Simulation summary

* orthorhombic F2Mo2O5 [Fmm2]: DFT-r2SCAN computed least direct gap 3.46 eV, computed band gap with spin-orbit coupling 2.93 eV
* cubic Ag3Ge3P6Sn2 [I-43m]: DFT-HSE06 computed least direct gap 0.49 eV